formula	case	theory	remark	minimum O–Al bond length [Å]	longest O–Al bond [Å]	d(H···A) of the H-bond accepted from O [Å]
a-Al2O3 with OH coverage of 7.2 nm⁻²	surface O atom (bonded to 3 Al; accepting an H bond from O; 2.9 Å below the adsorbate-free surface's top heavy atom) beside intact adsorbed Al(NMe2)3, coverage 0.90 per nm²	r2SCAN+rVV10	one small patch, and a learned potential made the glass; the surface is metastable, as it has a lower form; at best metastable, as a reacted form is lower; a bond of the surface opens	1.81	1.91	1.57